Calculated properties

When substitutional antimony on the nitrogen site (SbN) in GaN (gallium nitride) (charge +1, spin 1/2, about C1 symmetry, nucleus: Ga with 4 N at 1.92 to 1.96 Å, 5.01 Å from the atom with the most spin) is calculated with PBEsol on HSE06 geometries, the ⁶⁹Ga quadrupolar coupling constant CQ is -11.2 MHz and the integrated spin magnetization in the atom's Voronoi volume is 0.008 electrons. When substitutional platinum on the gallium site (PtGa) in InGaZnO4 (IGZO) (P2/m, #10) (Ga and Zn ordered in rows, charge +2, spin 1/2, about C1 symmetry, nucleus: Ga with 5 O at 1.85 to 2.17 Å, 3.42 Å from the atom with the most spin) is calculated with r2SCAN on HSE06 geometries, the ⁶⁹Ga quadrupolar coupling constant CQ is 20.9 MHz and the integrated spin magnetization in the atom's Voronoi volume is 0.008 electrons. When As on O's site in β-Ga2O3 (C2/m) (charge +2, spin 1/2, on the O site with 3 Ga at a mean 1.91 Å, about C1 symmetry, nucleus: Ga with 5 O at 1.91 to 2.07 Å and 1 As at 2.48 Å, 2.48 Å from the atom with the most spin) is calculated with PBEsol on HSE06 geometries (remark: this charge is never the stable one), the ⁶⁹Ga quadrupolar coupling constant CQ is -11.0 MHz and the integrated spin magnetization in the atom's Voronoi volume is 0.061 electrons.